Within rev-vdW-DF2, the elementary step Al(N(CH3)2)Cl* → N(CH3)2* + AlCl* over NiAl(110) (Al/Ni-terminated) (remark: this method puts whole depositions too far uphill) is found to have a ΔE of reaction with adsorbates at infinite separation of 0.89 eV.

Within LC-ωPBE-D3(BJ)/SMD//B3LYP-D4, the aqueous cleavage of the Si-O bond of SiF2-O in the ring SiF2O(SiH2O)4 (a cluster model of SiO2) by acid hydrolysis with H3O⁺ (3 further explicit waters, etchant at 1 mol/L, associative path) (remark: this method missed its lab check; probably too high, as the hydronium must stay beside the bond) is found to have a Gibbs energy of activation at 25 °C taken as the largest increase from the reactants or any preceding minimum of 78.8 kJ mol⁻¹ and a log10(k_Eyring/s⁻¹) per bond at 25 °C with 1 mol/L etchant of -1.0.

The reaction O-H* + TiI4 → O-TiI3* + HI (first ligand exchange) on α-cristobalite SiO2(101) with a single-silanol surface concentration of 4.9 × 10¹⁴ cm⁻² (1.63 nm² cell) was studied in r2SCAN+rVV10, where its change in slab dipole per cell along the outward normal from before to after the step, once any volatile product has left equals 0.00 e Å.

Within r2SCAN+rVV10, hydroxylated wurtzite ZnO(0001), with 5.6 bridging OH per nm², after adsorbing 7.4 HCl per nm² (1.08 nm² cell) (remark: a rebuilt layer, which a real surface needn't reach; the polar slab has an unscreened field) is found to have a mean Bader charge before modification of surface O bonded to 1 H of the added atoms of -1.28 e, a final-state mean Bader charge of surface oxygen bonded to 1 added H of -1.24 e, an average initial length of the O–Zn back bonds left unbroken by the modification, for surface O atoms that bond to 1 added H of 1.966 Å and an average backbond length to Zn after the modification for surface O bound to 1 of the added H (intact backbonds only) of 2.053 Å.

A Ga atom (bonded to 4 O; 3.77 Å from the defect) at an O vacancy holding two H (charge +2; as one H on metal and a hydroxyl; the missing O was bonded to 3 Ga; nearest metals Ga at 1.8 Å, Ga at 1.9 Å, Ga at 2.2 Å, Ga at 3.4 Å and Ga at 3.7 Å) in amorphous ternary oxide containing gallium and zinc in a mole ratio of 5 to 1 was studied in r2SCAN (remark: such values missed their lab check; a learned potential made the glass; the sign means little, as η is near 1), where its ⁷¹Ga quadrupolar coupling constant C_Q equals 23.7 MHz and its quadrupolar asymmetry equals 0.94.

Within ωB97X-D3(BJ), gaseous AlMe3(py) (name: trimethyl(pyridine)aluminium) is found to have a ZPE of 5.418 eV.

Within r2SCAN+rVV10, the etch reaction CaF2(s) + 2 CH4(g) → Ca(CH3)2(g) + 2 HF(g) of CaF2 bulk (Fm-3m) is found to have an overall energy of reaction per atom etched of 10.23 eV.

Within r2SCAN, Ag at the Σ5 (310)[001] symmetric tilt grain boundary in fcc Rh (substituting for Rh 2.9 Å from the boundary plane, one solute atom per 0.91 nm²) (remark: this method missed its lab check) is found to have an energy change on moving the solute from a substitutional site in bulk Rh to the segregation site of -0.12 eV.

Within r2SCAN+rVV10, an inhibitor layer of hexafluoroacetylacetone (enol) (bound by Hhfac → C5HO2F6* + ½ H2) on bare TiN(100) (1.78 nm² cell) (remark: this method missed its lab check on layers' densities and losses; the full layer is bonded otherwise than a lone molecule) is found to have a reaction energy per additional molecule on increasing the coverage from 2.2 to 2.8 nm⁻² of -1.73 eV.

Within r2SCAN-D4//ωB97X-D3(BJ), gaseous SnHEt (name: ethylhydridotin) (remark: not checked against measurements) is found to have an IP_vert of 8.06 eV, an adiabatic ionisation potential (AIP) of 7.72 eV, a vertical electron affinity of 1.06 eV, an adiabatic electron affinity Eea of 1.15 eV and a VDE (anion) of 1.15 eV.

cyclo[C(CH2CH3)CH2CH2CH2CH2]* on Co(0001) was studied in rev-vdW-DF2 (remark: this method missed its lab check), where its ΔE_form (ref. CH4(g) and H2(g)) equals 5.02 eV.

Within HSE06 on r2SCAN+rVV10 geometries, wurtzite AlN, 180° DW, (21-30) wall plane, V_N at the wall (an IDB* with a kink every 2½ cells, whose step moves those kinks, at -2% biaxial strain across the polar axis, charge +1, one defect per 81 Å² of wall) (remark: not checked against measurements; uncorrected for its images' field, which can attract the wall) is found to have a binding energy of the defect to the domain wall, positive for attraction of 0.267 eV and an absolute energy difference between the two domains of 0.000 eV.

Within r2SCAN, an O atom (bonded to 1 In and 2 Ga; 3.00 Å from the defect) at an O vacancy (charge 0; the missing O was bonded to 2 Ga and 1 Zn; nearest metals Ga at 1.6 Å, Ga at 1.7 Å, Zn at 2.6 Å, Ga at 3.3 Å and Zn at 3.5 Å) in amorphous InGaZnO4 of low density (5.24 g/cm³) (remark: such values missed their lab check; a learned potential made the glass) is found to have a C_Q(¹⁷O) of 5.53 MHz and a quadrupolar asymmetry of 0.41.

Within optB88-vdW//rev-vdW-DF2, an adlayer of tmeda on Co/Si-terminated CoSi2(110) (1.21 nm² cell, tmeda: tetramethylethylenediamine) (remark: not checked against measurements) is found to have an average E_ads at 0.8 adsorbates/nm², negative for exothermic adsorption of -1.61 eV, an average E_ads at 1.6 adsorbates/nm², negative for exothermic adsorption of -1.45 eV and an average E_ads at 2.5 adsorbates/nm², negative for exothermic adsorption of -1.22 eV.

Within detailed balance with unit sticking on r2SCAN+rVV10//rev-vdW-DF2, adsorbed ZnI2 on Cu(111) (remark: the same calculation in rev-vdW-DF2 missed its lab check on binding energies; an adsorbate has partly split; close to its periodic image, so may depend on the cell's size; some starts fell apart, so it may be short-lived) is found to have a desorption rate constant at 200 °C, log10(k/s⁻¹) of -8.5, a desorption rate constant at 300 °C, log10(k/s⁻¹) of -4.4 and a desorption rate constant at 400 °C, log10(k/s⁻¹) of -1.5.

Within optB88-vdW//rev-vdW-DF2, CCHC(C)O* → CHC* + CCO* on Ru(10-11) (remark: the same calculation in rev-vdW-DF2 missed its lab check) is found to have a transition-state energy relative to the adsorbed reactant of 0.75 eV.

Within LDA on PBEsol geometries, aluminum atoms randomly occupying tantalum lattice sites in tantalum(III) nitride (Fm-3m) (5.8 per 100 lattice sites, or 12% of the Ta sites) (remark: the perfect host distorts too) is found to have an electronic density of states at the Fermi energy, N(EF) of 0.29 states/(eV atom).

Within ωB97M-V//ωB97X-D3(BJ), electron-impact dissociative attachment of AsHF gas forming AsH and F⁻ (remark: not checked against measurements) is found to have a thermochemical threshold Eth(0 K) of 0.90 eV.

Within PBEsol + Boltzmann transport with a constant mean free path, intermetallic Sr3Au2 (R-3) (r2SCAN structure) (remark: the same calculation in r2SCAN missed its lab check; the mean Hall coefficient's sign depends on the scattering that is assumed) is found to have a weak-field ordinary Hall coefficient at 295 K with the magnetic field along the a axis of 4.32 ×10⁻¹⁰ m³/C, a low-field ordinary RH (295 K, H ∥ c) of 5.47 ×10⁻¹⁰ m³/C and a direction-averaged ordinary low-field Hall coefficient RH at 295 K (negative for electrons) of 4.71 ×10⁻¹⁰ m³/C.

Within optB88-vdW//rev-vdW-DF2, the reaction NH* + O* → OH* + N* on Ir(111) (remark: not checked against measurements) is found to have a ΔE of reaction with adsorbates at infinite separation of 0.49 eV.

Within B2GP-PLYP-D3(BJ)//ωB97X-D3(BJ), the gas-phase dissociative ionization e⁻ + AlCl2(dmae) → AlCl2⁺ + dmae + 2 e⁻ (dmae: 2-dimethylaminoethoxo) (remark: not checked against measurements) is found to have a thermochemical threshold Eth(0 K) of 14.08 eV.

O vacancy in the vicinity of the a-SiO2/a-HfO2 interface (1.2 Å into the amorphous HfO2 from interface 1, total charge 0, reaction: the O vacancy + H2 → 2 H on its cations) was studied in HISS (remark: one path at one site in one model; the H2 is bound to the site; may include a change elsewhere in the stack; not checked against measurements), where its initial-state energy relative to the isolated neutral site and gas-phase H2 equals 0.58 eV, its relative energy of the transition state (zero: separated neutral site and H2 gas molecule) equals 0.80 eV and its ΔEFS vs. neutral site + H2(g) equals -1.38 eV.

an isolated slab with 6 metal-atom layers built from bulk ferroelectric Pca21 HfO2 in the (001) orientation (polar axis c, with 1 × (O²⁻ added on the positive face and O²⁻ taken off on the negative face) per 26 Å² cell, faces named by its polarization as cut) was studied in LDA on r2SCAN+rVV10 geometries (remark: not checked against measurements; the film left that phase as it relaxed, and what it became depends on the search), where its slab energy in excess of the bulk crystal divided by the total area of both surfaces equals 1.812 J/m², its energy above the bulk monoclinic (P21/c) polymorph equals 542.4 meV per cation and its vacuum level on the side the polarization points toward minus that on the opposite side equals 0.00 eV.

Within PBE0-D3(BJ)/SMD//B3LYP-D4, the aqueous cleavage of the Si-O bond of SiF3-OH by water (3 further explicit waters, in pure water, associative path) (remark: this method missed its lab check) is found to have a ΔGRC relative to isolated reactants (T = 25 °C) of 7.0 kJ mol⁻¹, a Gibbs free energy change at 25 °C from the separated reactants to transition state 1 (Si-O bond-forming step) of 15.5 kJ mol⁻¹, a free energy of intermediate 1 (adduct) at 25 °C with respect to the separated reactants of 6.1 kJ mol⁻¹, a ΔG(separated reactants → adduct Int2) at 25 °C of 6.9 kJ mol⁻¹, a Gibbs free energy change at 25 °C from the isolated reactants to the third transition state (transfer of hydrogen) of 6.6 kJ mol⁻¹ and a relative free energy ΔG of the adduct INT3 at 25 °C with the separated reactants as reference of 8.3 kJ mol⁻¹.